FeScTaO5 in P21 by r2SCAN+U → net magnetic moment μ 0.00 μB/atom
YRu3P4 in Pnnm by r2SCAN+rVV10 → net magnetic moment μ 0.00 μB/atom
Fe2ZrS7 in Cm by r2SCAN+rVV10 → net magnetic moment μ 0.01 μB/atom
YBiIrSe5 in C2/m by r2SCAN+rVV10 → net magnetic moment μ 0.00 μB/atom
AgCo2O4 in Pbcm by r2SCAN+U → net magnetic moment μ 0.00 μB/atom
RuV2O6 in Pc by r2SCAN+U (remark: the magnetic order is undecided) → net magnetic moment μ 0.22 μB/atom
P2SeS4 in C2 by DFT (r2SCAN) → net magnetic moment μ 0.00 μB/atom
MoRh2Cu in Pmc21 by DFT (r2SCAN) → net magnetic moment μ 0.00 μB/atom